First-principles data

1. tungsten carbide [No. 187], vacancy-mediated silicon diffusion, on C's site, paired with a vacancy of C, rich limits set by the pure elements or spontaneous vacancies, ignoring other compounds: PBEsol on r²SCAN geometries (remark: the same calculation in r2SCAN missed its lab check; diffusion in real samples may be far faster) activation energy for diffusion including vacancy formation in the tungsten-rich limit 5.27 eV, activation energy for diffusion including vacancy formation in the carbon-rich limit 5.76 eV
2. ditantalum nitride [No. 162], vacancy-mediated copper diffusion, on Ta's site, paired with a vacancy of Ta, rich limits set by the pure elements or spontaneous vacancies, ignoring other compounds: r2SCAN (remark: this method missed its lab check; diffusion in real samples may be far faster) activation energy for diffusion including vacancy formation in the tantalum-rich limit 5.71 eV, activation energy for diffusion including vacancy formation in the nitrogen-rich limit 4.17 eV
3. copper [No. 225], vacancy-mediated titanium diffusion, on Cu's site, paired with a vacancy of Cu: PBEsol on r²SCAN geometries (remark: the same calculation in r2SCAN missed its lab check on differences between solutes) activation energy of diffusion with equilibrium vacancies 1.94 eV, activation energy of diffusion at a fixed vacancy concentration 0.68 eV
4. iridium [No. 225], vacancy-mediated tungsten diffusion, on Ir's site, paired with a vacancy of Ir: r2SCAN (remark: this method missed its lab check on differences between solutes) activation energy of diffusion with equilibrium vacancies 4.85 eV, activation energy of diffusion at a fixed vacancy concentration 3.19 eV
5. TaSi2 [P6222], Ni migration by the vacancy mechanism, on Si's site, paired with a vacancy of Si, rich limits set by the pure elements or spontaneous vacancies, ignoring other compounds: RPBE on r²SCAN geometries (remark: the same calculation in r2SCAN missed its lab check; diffusion in real samples may be far faster) activation energy for diffusion including vacancy formation in the tantalum-rich limit 2.27 eV, activation energy for diffusion including vacancy formation in the silicon-rich limit 2.94 eV
6. osmium [No. 194], migration of the osmium vacancy, self-diffusion: r2SCAN activation energy of diffusion with equilibrium vacancies 6.49 eV
7. RuAl [Pm-3m], Li migration by the vacancy mechanism, on Al's site, paired with a vacancy of Al, rich limits set by the pure elements or spontaneous vacancies, ignoring other compounds: r2SCAN (remark: this method missed its lab check; a structure wasn't relaxed in its final electronic state; an upper bound; the vacancy wasn't relaxed in its final electronic state; diffusion in real samples may be far faster) activation energy for diffusion including vacancy formation in the ruthenium-rich limit 5.27 eV, activation energy for diffusion including vacancy formation in the aluminum-rich limit 6.69 eV
8. TiAlN2 [No. 141], vacancy-assisted diffusion of substitutional copper on nitrogen sites, an ordered alloy: r2SCAN (remark: this method missed its lab check; diffusion in real samples may be far faster) activation energy of diffusion with equilibrium vacancies, referenced to N2 6.83 eV
9. MoSi2 [I4/mmm], Sn migration by the vacancy mechanism, on Si's site, paired with a vacancy of Si, rich limits set by the pure elements or spontaneous vacancies, ignoring other compounds: RPBE on r²SCAN geometries (remark: the same calculation in r2SCAN missed its lab check; may not be converged with the cell's size; diffusion in real samples may be far faster) activation energy for diffusion including vacancy formation in the molybdenum-rich limit 1.74 eV, activation energy for diffusion including vacancy formation in the silicon-rich limit 2.43 eV
10. NiSi [Pnma], Co migration by the vacancy mechanism, on Ni's site, paired with a vacancy of Ni, axes b < a < c, rich limits set by the pure elements or spontaneous vacancies, ignoring other compounds: PBEsol on r²SCAN geometries (remark: the same calculation in r2SCAN missed its lab check; diffusion in real samples may be far faster) activation energy for diffusion including vacancy formation in the nickel-rich limit 4.63 eV, activation energy for diffusion including vacancy formation in the silicon-rich limit 3.45 eV
11. tantalum metal [No. 229], vacancy-mediated cobalt diffusion, on Ta's site, paired with a vacancy of Ta: RPBE on r²SCAN geometries (remark: the same calculation in r2SCAN missed its lab check on differences between solutes) activation energy of diffusion with equilibrium vacancies 4.02 eV, activation energy of diffusion at a fixed vacancy concentration 1.07 eV
12. Ti2CN [No. 141], vacancy-assisted diffusion of substitutional tungsten on titanium sites, an ordered alloy: RPBE on r²SCAN geometries (remark: the same calculation in r2SCAN missed its lab check; diffusion in real samples may be far faster) activation energy for diffusion including the vacancy formation energy relative to bulk titanium 9.35 eV